Calculations on an O atom (bonded to 1 In, 1 Ga and 2 Zn; 3.18 Å from the defect) at interstitial H (charge -1; as H on metal; nearest metals Zn at 1.7 Å, Zn at 1.8 Å, In at 3.0 Å, Ga at 3.0 Å and In at 3.2 Å) in a-In–Ga–Zn–O with cation ratio In:Ga:Zn = 2:1:2 with DFT (r2SCAN) (remark: such values missed their lab check; a learned potential made the glass; usually not the lowest form at this charge) yield a ¹⁷O QCC (C_Q) of 2.93 MHz and an EFG asymmetry parameter η of 0.63.